{"formula": "VMoS5", "sg": "I4mm", "xc": "TPSS", "density of electronic states g(E) within roughly 0.2 eV on either side of the Fermi level [states/eV per atom]": 0.651}
{"formula": "CrMo2WN4", "sg": "No. 156", "xc": "PBEsol", "remark": "doubtful", "density of electronic states g(E) within roughly 0.2 eV on either side of the Fermi level [states/eV per atom]": 0.492}
{"formula": "niobium phosphide", "sg": "No. 187", "case": "(0001)-plane biaxial strain: -0.75%", "xc": "MS2", "density of electronic states g(E) within roughly 0.2 eV on either side of the Fermi level [states/eV per atom]": 0.195, "mean magnitude of the group velocity on the Fermi surface [10⁵ m/s]": 3.299}
{"formula": "TaWS4", "case": "sheet", "xc": "RPBE", "density of electronic states g(E) within roughly 0.2 eV on either side of the Fermi level [states/eV per atom]": 0.402}
{"formula": "AuPtCs2O6", "sg": "No. 225", "case": "pressure: 10 GPa", "xc": "PBE", "density of electronic states g(E) within roughly 0.2 eV on either side of the Fermi level [states/eV per atom]": 1.026}
{"formula": "TaCrC2", "sg": "P-6m2", "case": "at 10 GPa", "xc": "RPBE+SOC", "density of electronic states g(E) within roughly 0.2 eV on either side of the Fermi level [states/eV per atom]": 0.638, "mean magnitude of the group velocity on the Fermi surface [10⁵ m/s]": 3.648}
{"formula": "WVZrC2", "sg": "No. 160", "case": "(0001)-plane biaxial strain: +2.4%", "xc": "PBE", "remark": "doubtful: the k-mesh, or the interpolation on it, may be too coarse", "density of electronic states g(E) within roughly 0.2 eV on either side of the Fermi level [states/eV per atom]": 0.317}
{"formula": "iron palladium", "sg": "No. 166", "case": "(0001)-plane biaxial strain: -1%", "experiment": "unstrained FePd (CuAuI type, P4/mmm): ordered moment 2.85 μB (for Fe)", "xc": "PBE", "density of electronic states g(E) within roughly 0.2 eV on either side of the Fermi level [states/eV per atom]": 0.796, "mean magnitude of the group velocity on the Fermi surface [10⁵ m/s]": 4.057, "spin polarization around the Fermi energy [%]": -65.58, "maximum local spin moment [μB]": 2.904}
{"formula": "ordered W0.75Mo0.25C", "sg": "No. 38", "case": "[100] axis strained uniaxially by +1.5%", "xc": "LAK", "density of electronic states g(E) within roughly 0.2 eV on either side of the Fermi level [states/eV per atom]": 0.138}
{"formula": "MnCoNi6", "sg": "P4/mmm", "xc": "r2SCAN", "density of electronic states g(E) within roughly 0.2 eV on either side of the Fermi level [states/eV per atom]": 0.876, "spin polarization around the Fermi energy [%]": -64.47, "maximum local spin moment [μB]": 3.526}
{"formula": "PtAgW2", "sg": "No. 25", "xc": "r2SCAN", "density of electronic states g(E) within roughly 0.2 eV on either side of the Fermi level [states/eV per atom]": 0.465, "mean magnitude of the group velocity on the Fermi surface [10⁵ m/s]": 4.653}
{"formula": "IrFeVGe", "sg": "No. 216", "xc": "SCAN", "remark": "not the ground state", "density of electronic states g(E) within roughly 0.2 eV on either side of the Fermi level [states/eV per atom]": 0.321, "mean magnitude of the group velocity on the Fermi surface [10⁵ m/s]": 2.210, "spin polarization around the Fermi energy [%]": -9.12, "maximum local spin moment [μB]": 2.220}
{"formula": "ordered W0.375Mo0.625", "sg": "No. 5", "case": "(001)-plane biaxial strain: +2.4%", "xc": "r2SCAN", "density of electronic states g(E) within roughly 0.2 eV on either side of the Fermi level [states/eV per atom]": 0.523, "half-trace of the in-plane stress tensor (compression negative) [GPa]": 10.58}
{"formula": "VAu2CS", "sg": "No. 187", "case": "at the lattice parameters of Tl2VCS", "xc": "LDA", "density of electronic states g(E) within roughly 0.2 eV on either side of the Fermi level [states/eV per atom]": 0.869}
{"formula": "ZrNiSi2", "sg": "Pmn21", "case": "-0.8% biaxial strain in the (001) plane", "xc": "PBE+rVV10L", "density of electronic states g(E) within roughly 0.2 eV on either side of the Fermi level [states/eV per atom]": 0.300}
{"formula": "niobium diselenide", "case": "nanosheet, biaxial strain ε∥ = +2.4%", "xc": "GFN1-xTB (tight binding)", "density of electronic states g(E) within roughly 0.2 eV on either side of the Fermi level [states/eV per atom]": 1.609, "strain energy [meV/atom]": 6.563, "average in-plane stress σ2D (+ tensile, − compressive) [N/m]": 1.323}
{"formula": "Ni3CoSi4", "sg": "No. 146", "case": "[0001] axis strained uniaxially by +1%", "xc": "PBEsol", "density of electronic states g(E) within roughly 0.2 eV on either side of the Fermi level [states/eV per atom]": 0.281, "strain energy [meV/atom]": 0.805, "uniaxial stress σ (positive in tension) [GPa]": 2.269}
{"formula": "SnFe6GeC2", "sg": "No. 123", "xc": "PBE", "density of electronic states g(E) within roughly 0.2 eV on either side of the Fermi level [states/eV per atom]": 0.799}
{"formula": "Mo3NbN4", "sg": "No. 164", "case": "at the lattice parameters of HfMo3N4", "xc": "PBEsol", "density of electronic states g(E) within roughly 0.2 eV on either side of the Fermi level [states/eV per atom]": 0.470}
{"formula": "hcp Ru", "sg": "P63/mmc", "case": "at 6 GPa", "xc": "WC", "density of electronic states g(E) within roughly 0.2 eV on either side of the Fermi level [states/eV per atom]": 0.780, "mean magnitude of the group velocity on the Fermi surface [10⁵ m/s]": 6.675}
{"formula": "Zr2CN", "sg": "R-3m", "case": "-1.5% biaxial strain in the (0001) plane", "xc": "PBE", "density of electronic states g(E) within roughly 0.2 eV on either side of the Fermi level [states/eV per atom]": 0.254, "mean magnitude of the group velocity on the Fermi surface [10⁵ m/s]": 8.122}
{"formula": "AsNbSe2Te2", "sg": "No. 187", "xc": "PW91", "density of electronic states g(E) within roughly 0.2 eV on either side of the Fermi level [states/eV per atom]": 0.716}
{"formula": "WC", "sg": "P63mc", "xc": "LDA", "density of electronic states g(E) within roughly 0.2 eV on either side of the Fermi level [states/eV per atom]": 0.441}
{"formula": "hcp nickel", "experiment": "Ni (fcc, Fm-3m): ordered moment 0.6 μB (for Ni, 0 K, neutron diffraction)", "xc": "PBEsol", "density of electronic states g(E) within roughly 0.2 eV on either side of the Fermi level [states/eV per atom]": 1.963, "spin polarization around the Fermi energy [%]": -83.04, "maximum local spin moment [μB]": 0.649}
{"formula": "WAg", "sg": "Cmmm", "case": "at 7.5 GPa", "xc": "r2SCAN", "density of electronic states g(E) within roughly 0.2 eV on either side of the Fermi level [states/eV per atom]": 0.624, "mean magnitude of the group velocity on the Fermi surface [10⁵ m/s]": 5.952}
{"formula": "CrZrS2", "sg": "No. 25", "case": "at the lattice parameters of ZrWS2", "xc": "PBE", "density of electronic states g(E) within roughly 0.2 eV on either side of the Fermi level [states/eV per atom]": 0.506, "mean magnitude of the group velocity on the Fermi surface [10⁵ m/s]": 2.533, "spin polarization around the Fermi energy [%]": 44.01, "maximum local spin moment [μB]": 2.416}
{"formula": "ordered Ta0.75Nb0.25C", "sg": "No. 12", "case": "uniaxially strained by +1% along [001], zero transverse strain", "xc": "PBE", "density of electronic states g(E) within roughly 0.2 eV on either side of the Fermi level [states/eV per atom]": 0.342, "strain energy [meV/atom]": 1.951, "uniaxial stress σ (positive in tension) [GPa]": 5.637}
{"formula": "HS", "sg": "No. 186", "xc": "r2SCAN", "density of electronic states g(E) within roughly 0.2 eV on either side of the Fermi level [states/eV per atom]": 0.452, "mean magnitude of the group velocity on the Fermi surface [10⁵ m/s]": 6.419}
{"formula": "cubic lanthanum titanium trioxide", "case": "pressure: 4 GPa", "xc": "LDA", "density of electronic states g(E) within roughly 0.2 eV on either side of the Fermi level [states/eV per atom]": 0.332}
{"formula": "gold", "sg": "No. 225", "experiment": "shear modulus 27 GPa (approximate value), Young's modulus 80 GPa (fcc, 293 K), C11 192.3 GPa (fcc, 300 K), C12 157 GPa (single crystal, 298 K, adiabatic)", "xc": "r2SCAN", "density of electronic states g(E) within roughly 0.2 eV on either side of the Fermi level [states/eV per atom]": 0.271, "mean magnitude of the group velocity on the Fermi surface [10⁵ m/s]": 14.21, "VRH shear modulus G [GPa]": 17.92, "Hill-averaged Young's modulus [GPa]": 51.75, "single-crystal elastic constant C11 [GPa]": 168.3, "single-crystal elastic constant C12 [GPa]": 147.2}
{"formula": "MgGePb2N4", "sg": "No. 82", "xc": "LDA", "remark": "doubtful: the average over energy may be far from the value at the Fermi level itself, and can even change the other way", "density of electronic states g(E) within roughly 0.2 eV on either side of the Fermi level [states/eV per atom]": 0.135}
{"formula": "HfBaH6", "sg": "No. 166", "xc": "AM05", "density of electronic states g(E) within roughly 0.2 eV on either side of the Fermi level [states/eV per atom]": 0.084}